At the v2-sregTM level, intermetallic Y2ScAu (space group Imm2) shows a DOS within ~0.2 eV of E_F of 0.995 states/eV per atom and a mean magnitude of the group velocity on the Fermi surface of 2.645 10⁵ m/s. At the PBEsol+U level, the strontium manganese fluoride SrMnF6 (space group R-3m) shows a cell volume per atom of 12.3 Å³ per atom. According to MS-B86bl, a lead substitutional on silver (Pb_Ag) (site 3 of 4) in intermetallic Pt3Ag2 (space group P1) (site fraction 1/12) (remark: doubtful: it includes the strain energy of another functional's geometry) has a ΔE_sub of -0.13 eV. At the r²SCAN level, a sodium substitutional on strontium (Na_Sr) in layered perovskite Sr2VO4 (site fraction 1/10) shows a lattice parameter a of 3.803 angstrom, a unit-cell edge length c of 12.53 angstrom, an average bond length at the dopant site (9 nearest neighbors) of 2.673 angstrom and a ΔV_atom/V_atom of -0.871 %. At the EAM (force field) level, a (0 0 1)-oriented surface of intermetallic Ni5Cu6 (space group C2/m) (10.7 Å thin film) shows a surface energy of 2.74 J m⁻². At the PET-OMat-S (machine-learned potential) level, Ag2 S2 Sc1 Se4 Sr2 Y1 (space group C2/m) shows an E_form of -1.49 eV per atom. At the HSE level, an aluminum substitutional on boron (Al_B) in tetragonal iron hemiboride (space group I4/mcm) (site fraction 1/8) (remark: doubtful) shows a total spin moment per cell of 41.47 Bohr magnetons. At the GGA-PBEsol level, Si substituting for Sn in NiAs-type SnCu (space group P63/mmc) (1 in 16) shows a ΔE_sub of 0.53 eV. According to r²SCAN+D3(BJ), Zn substituting for Ge (site 3 of 3) in CaGe2O5 (space group P-1) (1 in 8) (remark: doubtful: it includes the strain energy of another functional's geometry) has a ΔE_sub of 4.72 eV. According to HSE, Hg3Mg6Se4S2Te3 (space group Cm) has a directionally averaged hole effective mass (harmonic mean) of 0.269 m_e and a mixing enthalpy with respect to P3m1 HgMg2Se2Te and P3m1 HgMg2S2Te of 0.130 meV per atom. At the HSE level, the cesium zinc arsenide Cs4ZnAs2 (space group R-3m) shows a calculated bandgap energy of 1.24 eV. According to r²SCAN+rVV10, a neutral oxygen monovacancy (V_O) in alpha-K3NiO2 (vs. pure elements, 24 atoms/cell) (remark: doubtful: it includes the strain energy of another functional's geometry) has a formation energy of 5.01 eV. At the DD-r²SCANH level, neutral interstitial barium (Ba_i) in At1 Ba1 H1 (space group P4/nmm) (simulation box of 24 atoms) shows a calculated max. energy gap near E_F of 2.867 eV, a calculated highest occupied to lowest unoccupied eigenvalue gap of 0.000 eV, a total spin moment per cell of 2 Bohr magnetons and a maximum site-projected spin moment of 0.142 Bohr magnetons. At the rMS-RPBEl level, Ca2RuIrO6 (space group C2/m) shows a total magnetic moment per atom of 0.21 μB per atom. At the PET-OMat-S (machine-learned potential) level, Nb3MoCo3 (space group P6mm) shows a Voigt–Reuss–Hill shear modulus of 98.69 GPa, a Young's modulus (Voigt–Reuss–Hill average) of 253.1 GPa, a highest Γ-point phonon frequency of the simulation cell of 342.0 cm^-1, a mixing enthalpy with respect to P6/mmm Mo4Co3 and P6/mmm Nb4Co3 of -17.00 meV per atom, an isotropic Poisson ratio (VRH) of 0.282 and a longitudinal acoustic velocity (polycrystalline average) of 5.981 km s⁻¹. According to optB88-vdW, substitutional rhenium (Re_Ni) in Ni (nickel) (space group Fm-3m) (site fraction 1/27) has a DOS within ~0.4 eV of E_F of 1.558 states/eV per atom, a spin polarisation near the Fermi level of -40.14 %, a total spin moment per cell of 11.09 Bohr magnetons and a maximum site-projected spin moment of 0.579 Bohr magnetons. At the GGA-PBEsol level, the vanadium iron sulfide V2FeS4 (space group C2/m) shows a DOS within ~0.4 eV of E_F of 0.716 states/eV per atom, a spin polarisation near the Fermi level of -12.94 %, a maximum site-projected spin moment of 0.708 Bohr magnetons and a mixing enthalpy with respect to C2/m V3S4 and C2/m Fe3S4 of -28.01 meV per atom. According to r²SCAN, Pd3AsSe (space group C2/m) has a minimum interatomic distance of 2.390 angstrom. According to LDA, a (1 1 0)-oriented surface of cobalt aluminum silicide Co2AlSi (space group P4/mmm) (7.6 Å thin film) (remark: doubtful: it includes the strain energy of another functional's geometry) has a surface energy of 2.27 J m⁻². At the HSE level, a selenium substitutional on chlorine (Se_Cl) in Cl2 H4 Mn1 O2 (space group C2/m) (site fraction 1/8) (remark: not the ground state) shows a calculated max. energy gap near E_F of 2.320 eV, a calculated highest occupied to lowest unoccupied eigenvalue gap of 0.968 eV, a total spin moment per cell of 19 Bohr magnetons and a maximum site-projected spin moment of 4.592 Bohr magnetons. According to r²SCAN, a neutral germanium monovacancy (V_Ge) in ruthenium zinc gallium germanide Ru4Zn2GaGe (space group P4/mmm) (simulation box of 32 atoms) has a mean outward NN displacement Δr around the defect of -0.047 angstrom and a largest displacement magnitude among host-lattice atoms of 0.048 angstrom. According to MS2, Ge1 S1 Se1 Sn1 (space group P21/m) (remark: doubtful: it includes the strain energy of another functional's geometry) has an E_form of -0.32 eV per atom. According to LDA, a (11-20)-oriented surface of Mo1 O6 Rb1 Te1 (space group P312) (10.7 Å thin film) (remark: doubtful: it includes the strain energy of another functional's geometry) has a surface energy of 0.26 J m⁻². At the GGA-PBEsol level, intermetallic Ca2Ag3Ga4Al (space group P-4m2) shows a DOS within ~0.4 eV of E_F of 0.422 states/eV per atom. According to OFR2, Ga4 In4 S1 Se7 (space group Cm) has a calculated max. energy gap near E_F of 0.574 eV and a calculated highest occupied to lowest unoccupied eigenvalue gap of 0.574 eV. At the r²SCAN level, NiTeO4 (space group Imma) (remark: not the ground state) shows a maximum site-projected spin moment of 1.661 Bohr magnetons. According to r²SCAN, Ti8Mn2Co5Rh (space group I4/mmm) (remark: doubtful) has a total magnetic moment per atom of 0.25 μB per atom. At the TASK level, the (110) surface of SrMg2Y (space group P4/mmm) (5.6 Å film) shows a WF of 2.96 eV. According to HSE, the cadmium mercury zinc sulfide Cd2HgZn3S6 (space group Pm) has an E_form of -0.76 eV per atom. According to SOGGA, a (1 1 0)-oriented surface of intermetallic VCr3 (space group Cmcm) (9.3 Å thin film) has a calculated bandgap energy of 0.00 eV. According to r²SCAN, a ruthenium substitutional on rhodium (Ru_Rh) (next to 8 Pt and 4 Rh) in intermetallic Rh3Pt4Pd (space group C2/m) (site fraction 1/12) has a lattice parameter a of 5.482 angstrom, a b of 5.478 angstrom, a unit-cell edge length c of 8.260 angstrom, an average bond length at the dopant site (12 nearest neighbors) of 2.717 angstrom and a ΔV_atom/V_atom of -0.077 %. According to LDA, a gallium substitutional on lead (Ga_Pb) (site 1 of 5) in Pb5 S5 Se2 Sn2 (space group Cm) (site fraction 1/15) (remark: doubtful: it includes the strain energy of another functional's geometry) has a ΔE_sub of 0.74 eV.